Within r²SCAN, the hydrogen-vacancy pair (Hᵢ–V_Al) in theta-Al₂O₃ (charge -1, Cs symmetry, local vibrational mode: the only one, mainly a stretch of O-H) is found to have an anharmonic fundamental frequency in the independent-mode approximation of 3451 1/cm, an anharmonic first-overtone frequency of 6711 1/cm, an anharmonic fundamental frequency with H replaced by D of 2549 1/cm, a hydrogen-to-deuterium ratio of anharmonic vibrational wavenumbers of 1.354 and a (ν_anh − ν_harm)/ν_harm of -5.0 %.